Calculated properties

Calculations on I(S) in galena (lead sulphide) (space group #225) (1-in-16 replacement) with r2SCAN+rVV10 yield a lattice constant a of 5.995 Å, a ⟨dNN⟩ (dopant site, 6-fold coordination) of 3.207 Å and a ΔV_atom/V_atom of 2.452 %.
Calculations on InPd₂Ti₂Sb (space group #43) with r²SCAN yield a lattice constant a of 8.720 Å, a b-axis length of 8.720 Å and a c of 12.38 Å.